First-principles data

Task: estimate the scalar-relativistic Hartree-Fock result for an isolated pair of neutral Mn and Cd atoms (lowest electronic state found, spin-unrestricted) (remark: unlike r2SCAN's).
Answer: net number of unpaired spins (2 Å apart) 7 and net number of unpaired spins (2.2 Å apart) 7